Calculated properties

Task: estimate the DFT-PBEsol result for the neutral V_Ge defect (next to 6 Co and 3 Ti) in Ti₃Co₃Ge₂Si (P3, no. 143) (27-atom cell).
Answer: average outward displacement of the defect's nearest neighbors -0.216 Å and largest host-atom relaxation distance 0.520 Å

Task: estimate the revPBE+D3(BJ) result for a 2D slab of vulcanite (CuTe) (Pmmn, no. 59) (1 layer).
Answer: electron work function 4.37 eV

Q: What does DFT-PBE give for the (010) facet of Li₂GaAlO₄ (C2/m, no. 12) (4.3 Å film) (remark: doubtful: it includes the strain energy of another functional's geometry)?
A: The E_surf is 1.78 J/m^2.

Q: What does PET-MAD-S 1.6 (machine-learned potential) give for Be6Te5S (Cm)?
A: The VRH shear modulus G is 42.90 GPa, the Hill-averaged Young's modulus is 104.2 GPa, the ω_max(Γ) of the simulation cell is 530.2 cm-1, the BeS–BeTe mixing energy (F-43m endmembers as reference) is 40.58 meV per atom, the ν (Hill average) is 0.215 and the longitudinal sound speed in the polycrystalline material is 4.985 km s⁻¹.